Compound & System & Theory & Remark & I$_{IR}$ per cell (E ⊥ surface) [km/mol] \\
\hline
amorphous SiO$_{2}$ with a surface OH density of 4.1 nm⁻² & band of the Si-O stretch of O bonded to Hf and Si (mixed with the bend of OH bonded to Si; motion of the slab's own bonds; the lower in wavenumber of 2 such; 2 modes per cell) at the reacting site after the step O-H* + O-Hf(NEtMe)3* → (O)2Hf(NEtMe)2* + HNEtMe (earlier: Hf(NEtMe)4 binds at O-H and loses NEtMe as HNEtMe), 1.5 nm² supercell & r2SCAN+rVV10 & not checked against measurements; one small patch, and a learned potential made the glass; the product may have lower forms & 3.4 \\